cubic Ge3N4 in I-43d, no. 220; HSE06@PBE; calculated band gap 2.98 eV
Al5PAs3Sb in Cm; PBEsol; formation energy -0.38 eV per atom
trigonal NbW3S5Se3 in P3m1, no. 156; r2SCAN+D3(BJ); lattice constant a 3.253 Å; lattice constant c 25.17 Å; density 7.501 g/cm³; mean distance to the nearest neighbour 2.463 Å
cubic WCoSr2S6 in Fm-3m, no. 225, under 2 GPa; PBE; lattice constant a 9.330 Å; density 4.992 g/cm³; mean distance to the nearest neighbour 2.505 Å; shortest distance from S to its first shell of neighbours 2.298 Å; longest distance from S to its first shell of neighbours 2.367 Å; change in volume -2.604 %